EAM (force field) gives PdAu3 in I4/mmm (remark: without LO-TO splitting) a maximum zone-center phonon frequency (no LO-TO splitting) of 146 cm^-1.
DFT (PBEsol) gives cubic CsO4Cl in F-43m (remark: without LO-TO splitting) a maximum zone-center phonon frequency (no LO-TO splitting) of 1042 cm^-1.
DFT (PBEsol) gives Al5GaN5P in R3 (remark: without LO-TO splitting) a maximum zone-center phonon frequency (no LO-TO splitting) of 699 cm^-1.
GFN1-xTB (tight binding) predicts that Al4AsInP4 in R3m (remark: without LO-TO splitting) has a maximum zone-center phonon frequency (no LO-TO splitting) of 417 cm^-1.
MACE-MPA-0 (machine-learned potential) gives Ti3Rh2CoAl3 in P-62m (remark: without LO-TO splitting) a maximum zone-center phonon frequency (no LO-TO splitting) of 318 cm^-1.
DFT (PBEsol) gives indium gallium nitride (InGa4N5) in Imm2 (remark: without LO-TO splitting) a maximum zone-center phonon frequency (no LO-TO splitting) of 673 cm^-1.
DFT (r2SCAN) predicts that quaternary Heusler CoCrFeGa (remark: doubtful: the cells may be in different spin or electronic states, so their differences needn't come from the stated change; without LO-TO splitting) has a maximum zone-center phonon frequency (no LO-TO splitting) of 287 cm^-1.
DFT (PBEsol) predicts that CGe3Si2Sn2 in Amm2 (under 6 GPa) (remark: without LO-TO splitting) has a maximum zone-center phonon frequency (no LO-TO splitting) of 542 cm^-1.
PBEsol+SOC gives L12 Rh3Ta (remark: without LO-TO splitting) a maximum zone-center phonon frequency (no LO-TO splitting) of 229 cm^-1.
Experimentally, HfO2 (monoclinic, P21/c) at ambient pressure has a highest zone-centre phonon of 774 cm⁻¹ (highest Raman-active mode, Raman spectroscopy). DFT (PBEsol) gives rutile hafnium(IV) oxide in P4_2/mnm (under 2.5 GPa) (remark: without LO-TO splitting) a maximum zone-center phonon frequency (no LO-TO splitting) of 801 cm^-1.
DFT (PBEsol) gives calcium cadmium copper oxide (CaCdCu4O6) in Pmm2 (+3% biaxial strain in (100), no Poisson relaxation) (remark: without LO-TO splitting) a maximum zone-center phonon frequency (no LO-TO splitting) of 594 cm^-1.
DFT (PBEsol) predicts that europium palladium germanide (EuPdGe3) in I4mm (remark: without LO-TO splitting) has a maximum zone-center phonon frequency (no LO-TO splitting) of 237 cm^-1.